Calculations on FeHfTe [F-43m] with r2SCAN yield a ρ_calc of 11.03 g/cm³, an E_hull (compound itself excluded from the hull) of 282 meV per atom and a cohesive energy of 4.77 eV per atom.

Calculations on CsGaO2 [I-42d] with r2SCAN yield a ρ_calc of 5.46 g/cm³ and an E_hull (compound itself excluded from the hull) of -124 meV per atom.

With r2SCAN, we obtain for ThZn4 [I4/mmm] a ρ_calc of 8.87 g/cm³, an E_hull (compound itself excluded from the hull) of -38 meV per atom, a cohesive energy of 2.70 eV per atom and a DOS at the Fermi level of 0.42 per eV per atom.

Calculations on CuBe3 [Pm-3n] with r2SCAN yield a ρ_calc of 4.20 g/cm³, an E_hull (compound itself excluded from the hull) of 144 meV per atom and a DOS at the Fermi level of 0.22 per eV per atom.

Calculations on MnPdAs2 [P-3m1] with r2SCAN yield a ρ_calc of 7.51 g/cm³, an E_hull (compound itself excluded from the hull) of 59 meV per atom, a cohesive energy of 3.62 eV per atom and a DOS at the Fermi level of 0.44 per eV per atom.

With r2SCAN, we obtain for Lu2(CN2)3 (lutetium carbodiimide) [R32] a ρ_calc of 4.68 g/cm³, an E_hull (compound itself excluded from the hull) of 47 meV per atom and a cohesive energy of 6.35 eV per atom.

With r2SCAN+rVV10, we obtain for CaAs2 [I4/mmm] a ρ_calc of 4.40 g/cm³, a cohesive energy of 3.54 eV per atom and a DOS at the Fermi level of 0.309 per eV per atom.

Calculations on Mn2ZnAs2 [Cm] with r2SCAN yield a ρ_calc of 5.69 g/cm³, an E_hull (compound itself excluded from the hull) of 23 meV per atom and a cohesive energy of 3.07 eV per atom.

Calculations on SrGa3Si [I4mm] with PBE yield a ρ_calc of 5.05 g/cm³, an E_hull (compound itself excluded from the hull) of 37 meV per atom, a cohesive energy of 3.14 eV per atom and a DOS at the Fermi level of 0.24 per eV per atom.

Calculations on CaCu2S2 [P-3m1] with r2SCAN+rVV10 yield a ρ_calc of 4.55 g/cm³, an E_hull (compound itself excluded from the hull) of 16 meV per atom and a cohesive energy of 4.44 eV per atom.

With r2SCAN, we obtain for half-Heusler ZrCoSb [F-43m] a ρ_calc of 8.09 g/cm³, an E_hull (compound itself excluded from the hull) of -222 meV per atom and a cohesive energy of 5.09 eV per atom.

With r2SCAN+rVV10, we obtain for NaBi(IO3)4 [P21212] a ρ_calc of 5.90 g/cm³ and a cohesive energy of 3.14 eV per atom.

Calculations on Cs3Na2GeAs3 [P-62m] with r2SCAN+rVV10 yield a ρ_calc of 3.91 g/cm³, an E_hull (compound itself excluded from the hull) of 34 meV per atom and a cohesive energy of 2.52 eV per atom.

Calculations on MoTc3Al2B4 [Pmm2] with r2SCAN yield a ρ_calc of 7.41 g/cm³, an E_hull (compound itself excluded from the hull) of 220 meV per atom, a cohesive energy of 5.94 eV per atom and a DOS at the Fermi level of 0.49 per eV per atom.

With r2SCAN, we obtain for Cs4PtH4 [I4/mmm] a ρ_calc of 4.65 g/cm³, an E_hull (compound itself excluded from the hull) of 50 meV per atom and a cohesive energy of 2.30 eV per atom.

Calculations on Ni3Ga4Ge3 [Im-3m] with r2SCAN yield a ρ_calc of 7.49 g/cm³, a cohesive energy of 3.80 eV per atom and a DOS at the Fermi level of 0.516 per eV per atom.

Calculations on ZrTeI [Pmmn] with r2SCAN+rVV10 yield a ρ_calc of 6.02 g/cm³, an E_hull (compound itself excluded from the hull) of 30 meV per atom, a cohesive energy of 4.35 eV per atom and a DOS at the Fermi level of 0.46 per eV per atom.

Calculations on PtBr2 [Pnnm] with r2SCAN yield a ρ_calc of 6.81 g/cm³, an E_hull (compound itself excluded from the hull) of 41 meV per atom and a cohesive energy of 3.06 eV per atom. As measured, PtBr2 (phase not stated) has a density of 6.65 g/cm³ (298 K) and a cohesive energy of 2.96 eV per atom (heats of formation).

With r2SCAN, we obtain for Ti2NbO2N3 [Cmc21] a ρ_calc of 4.59 g/cm³, an E_hull (compound itself excluded from the hull) of 8 meV per atom and a cohesive energy of 6.59 eV per atom.

With PBE, we obtain for Ba2LaP2 [P-3m1] a ρ_calc of 3.96 g/cm³, an E_hull (compound itself excluded from the hull) of 16 meV per atom, a cohesive energy of 4.13 eV per atom and a DOS at the Fermi level of 0.52 per eV per atom.

Calculations on LiCu3S8 [C2/m] with r2SCAN yield a ρ_calc of 3.78 g/cm³, an E_hull (compound itself excluded from the hull) of 27 meV per atom, a cohesive energy of 3.38 eV per atom and a DOS at the Fermi level of 0.45 per eV per atom.

With r2SCAN+rVV10, we obtain for Ca2HgN [Cmcm] a ρ_calc of 5.84 g/cm³, an E_hull (compound itself excluded from the hull) of -27 meV per atom, a cohesive energy of 3.35 eV per atom and a DOS at the Fermi level of 0.41 per eV per atom.

Calculations on Sc3CuC4 [Immm] with PBE yield a ρ_calc of 4.42 g/cm³, an E_hull (compound itself excluded from the hull) of 33 meV per atom, a cohesive energy of 6.25 eV per atom and a DOS at the Fermi level of 0.42 per eV per atom.

With r2SCAN+rVV10, we obtain for RhVO4 [I41md] a ρ_calc of 6.00 g/cm³, an E_hull (compound itself excluded from the hull) of 18 meV per atom and a cohesive energy of 5.58 eV per atom.

With r2SCAN+rVV10, we obtain for wurtz-kesterite copper zinc silicon selenide a ρ_calc of 5.34 g/cm³, an E_hull (compound itself excluded from the hull) of 0 meV per atom and a cohesive energy of 3.67 eV per atom. Experiment gives Cu2ZnSiSe4 (orthorhombic wurtz-stannite, Pmn21) a density of 5.25 g/cm³ (calculated from X-ray cell).

With r2SCAN, we obtain for PmRu2P2 [I4/mmm] a ρ_calc of 8.40 g/cm³, an E_hull (compound itself excluded from the hull) of -44 meV per atom and a DOS at the Fermi level of 0.42 per eV per atom.

With r2SCAN+rVV10, we obtain for Li2BaP2 [I4/mmm] a ρ_calc of 3.59 g/cm³, an E_hull (compound itself excluded from the hull) of -30 meV per atom and a cohesive energy of 3.52 eV per atom.

With r2SCAN+rVV10, we obtain for NaAu5Cd4 [P4/mmm] a ρ_calc of 12.84 g/cm³, an E_hull (compound itself excluded from the hull) of 49 meV per atom, a cohesive energy of 2.75 eV per atom and a DOS at the Fermi level of 0.26 per eV per atom.

With r2SCAN, we obtain for PbHgO3 [R-3c] a ρ_calc of 10.75 g/cm³, an E_hull (compound itself excluded from the hull) of 33 meV per atom, a cohesive energy of 3.07 eV per atom and a DOS at the Fermi level of 0.05 per eV per atom.

Calculations on Mg2Pt3O8 [P63mc] with r2SCAN yield a ρ_calc of 8.56 g/cm³, an E_hull (compound itself excluded from the hull) of 25 meV per atom and a cohesive energy of 4.67 eV per atom.

Calculations on half-Heusler HfRhSb [F-43m] with r2SCAN yield a ρ_calc of 10.89 g/cm³, an E_hull (compound itself excluded from the hull) of -299 meV per atom and a cohesive energy of 5.84 eV per atom.

With PBE, we obtain for Re2Co [P63/mmc] a ρ_calc of 17.53 g/cm³, an E_hull (compound itself excluded from the hull) of 151 meV per atom, a cohesive energy of 6.81 eV per atom and a DOS at the Fermi level of 1.23 per eV per atom.